Calculated properties

Task: estimate the vdW-DF3-opt2 result for the (110) surface of Sc₂HfIr₃ [P4/mmm, tetragonal] (6.6 Å thick film).
Answer: WF 4.52 eV

Q: What does DFT (PBEsol) give for neutral antisite Sn on the Au sublattice (4-fold site) in BaAu₂AlSn [P4/nmm, tetragonal] (30-atom supercell, elemental reference states) (remark: doubtful: a label or description may not fit the structure that was computed)?
A: The E_f is 0.37 eV.

Q: What does SevenNet-l3i5 (machine-learned potential) give for neutral antisite Se on the S sublattice in FeSeS [P2₁/c, monoclinic] (24-atom supercell, elemental reference states)?
A: The E_f is 0.32 eV.

Task: estimate the r2SCAN+SOC result for a neutral interstitial C atom in SrAl [Cmcm, orthorhombic] (Al-rich limit, 32-atom supercell) (remark: doubtful: it includes the strain energy of another functional's geometry).
Answer: E_f 0.76 eV

Task: estimate the hybrid DFT (HSE06) result for a neutral S vacancy in CaSO4 [I41/a] (24-atom cell).
Answer: computed largest energy gap near the Fermi level 2.474 eV, computed E_gap (HOMO-LUMO) 2.458 eV, cell spin magnetic moment 2 μ_B and maximum site-projected spin moment 0.428 μ_B

Task: estimate the PET-OMat-S (machine-learned potential) result for the (110) surface of PuSb₂ (plutonium diantimonide) [Cmce, orthorhombic] (4.3 Å thick film).
Answer: surface formation energy 0.49 J/m2

Task: estimate the DFT (PBEsol) result for Sc₄Ir₂Pt [R3̄m, rhombohedral].
Answer: E_form -0.97 eV atom⁻¹

Task: estimate the HSEsol result for Ba8Sb5Te [I-4].
Answer: average DOS within approximately ±0.4 eV of the Fermi level 0.650 states/eV per atom